DFT results

CuBaSeF (P4/nmm, No. 129), Ba-on-Cu antisite, under the most favorable growth conditions for the defect by r2SCAN with HSE06 band edges (remark: further charges may be stable) → E$_{form}$ (E$_F$ at midgap) 4.51 eV
Sn$_2$Ba$_3$P$_4$ (P2$_1$/c, No. 14), vacant Sn site, Wyck. 4e, frac. coords [0.35, 0.62, 0.41] by HSE06 → (3-/4-) charge transition level above the VBM 1.33 eV, (3-/4-) charge transition level below the CBM 0.02 eV